PBEsol on r2SCAN geometries run on NbSi2 in P6222, Sn on Nb's site, rich limits set by the pure elements or spontaneous vacancies, ignoring other compounds (remark: not checked against measurements) finished: solution energy (Nb-rich, Sn from bulk Sn) = 5.07 eV, solution energy (Si-rich, Sn from bulk Sn) = 3.09 eV
PBEsol on r2SCAN geometries run on Co atom inserted into amorphous As2Se3, charge 0, mean over cells' lowest sites (remark: not checked against measurements; a learned potential made the glass; the guest binds to a flaw of the glass in some cells; this method may prefer other sites) finished: solution energy (against bulk Co) = 0.00 eV, solution energy (against a free Co atom) = -5.82 eV
r2SCAN on r2SCAN+rVV10 geometries run on Ta3N5 glass, one Ar atom, at one cell's lowest site, centred 0.55 Å from the nearest atom of the undisturbed glass, closest contact Ar to N 2.60 Å (remark: not checked against measurements; a learned potential made the glass; bonds of the glass change; counted from a lower form of the glass) finished: solution energy (from the free gas, negative if bound) = 1.88 eV
RPBE on r2SCAN geometries run on nickel disilicide in Fm-3m, vanadium-on-silicon substitution (remark: not checked against measurements) finished: solution energy (against bulk V and bulk Si) = 0.31 eV